First-principles data

Y₂TlTe in No. 63 by DFT-HSE06 → calculated energy band gap 0.00 eV
LuVO4 in Cmcm by DFT-HSE06 → calculated energy band gap 4.86 eV; vs measured: LuVO4 (I41/amd): band gap 3.8 eV (single crystal)